DFT results

| Compound | Symmetry | System | Theory | Result |
|---|---|---|---|---|
| Sr5La2Bi2MgAlO9 | Cmmm, orthorhombic | - | DFT-r2SCAN | ΔR between polarizations at 633 nm 31 points; average interband ε2 from 800 to 2500 nm 0.8; average C_abs/V of a small sphere in water (λ = 700–1350 nm) 33.6 μm² per μm³; average C_abs/V of a small sphere in water (λ = 400–700 nm) 4.2 μm² per μm³ |
| O1-NiO2 | - | - | derived from AMSET without the carriers' screening of phonons (r2SCAN's bands fitted to HSE06's, with spin-orbit coupling), and from the phonons' Boltzmann equation (r2SCAN+U+rVV10) | peak n-type ZT at 600 K with the lattice thermal conductivity scaled from 300 K 0.020 |
| SnGeTe2 | Cm, monoclinic | - | DFT-r2SCAN | compression modulus 28 GPa |
| Li3Ag2Zn4 | P-3m1, trigonal | (01-13) slab | DFT-r2SCAN | γ_surf 0.9 J/m² |
| CaMg8B12O3 | P3m1, trigonal | - | DFT-r2SCAN | average volume per atom 10 A^3/atom |
| Ti2O3 | Immm | - | r2SCAN+U | site magnetic moment (max.) 0.64 μB; net magnetization 0.00 T |
| LiNi3AlO8 | R-3m, rhombohedral | - | r2SCAN+U | ΔHf -1.4 eV per atom |
| CaNd6Sc7Te14 | R-3, rhombohedral | wavelength: 633, thickness: 10 | DFT-r2SCAN | a* − b* 34 |
| MgSi | P2_1/m, monoclinic | (10-2) slab | DFT-r2SCAN | γ_surf 0.8 J/m² |
| PbTeO3 | P41 | - | Slack's formula on r2SCAN's elastic constants | Slack-model lattice thermal conductivity κL at 300 K 1.2 W m⁻¹ K⁻¹ |
| La2W2O9 | I213 | - | DFT-r2SCAN | modulus of elasticity in shear 45 GPa; E 121 GPa |
| LiIn2 | Immm, orthorhombic | - | DFT-r2SCAN | magnetization M 0.0 μB/atom |